a-InGaZnO4 (cooling rate 3 K/ps), In atom (neighbours O at 2.04, 2.09, 2.12, 2.17 and 2.22 Å; H at 2.45 Å; nearest metal Zn at 2.91 Å; 2.45 Å from the defect) at interstitial H (charge 0; as H on metal; nearest metals Zn at 1.7 Å, In at 2.4 Å, Ga at 2.5 Å, Ga at 2.6 Å and In at 3.0 Å); DFT (r2SCAN) (remark: a learned potential made the glass; this method's Ga and In couplings were 30 to 70% too small in two measured radicals; the isotropic part lacks core polarization; this form is never the stable one in HSE06); ¹¹⁵In Fermi contact hyperfine coupling -116 MHz; ¹¹⁵In hyperfine interaction along the principal axis of weakest coupling -113 MHz; middle eigenvalue of the In-115 hyperfine matrix (ordered by magnitude) -114 MHz; strongest principal hyperfine coupling to the indium-115 nucleus -120 MHz
OH-terminated α-cristobalite SiO2(101) bearing 4.9 single Si–OH groups per square nanometer, S atom (in C2H5S; bonded to C, and to Si of the surface; accepting an H bond from O) of the adsorbed product of the step OH* + EtSH → SEt* + H2O, adsorbed at an areal density of 0.61/nm²; HSE06 ΔSCF on r2SCAN+rVV10 geometries (remark: not checked against measurements; the product may have lower forms); S 2p3/2 binding energy shift vs. S bound to H and C in gaseous EtSH -0.64 eV